DFT results

Q: What does rev-vdW-DF2 give for the reaction TaBr5* → TaBr4* + Br* on Si-terminated TaSi2(10-12) precovered with 6.5 CH3 per nm² (1.53 nm² cell) (remark: the saddle has no imaginary mode on a rigid slab; the surface itself rearranges; the layer rearranges into a higher form than its reference, and a lower one may exist; getting through the layer probably has a higher barrier)?
A: The d(Ta–Br) at the transition state for the bond being cleaved is 3.22 Å, the q<sub>ads</sub>(TS), net Bader charge is -1.19 e and the ZPE correction to E<sub>a</sub>,fwd is 0.01 eV.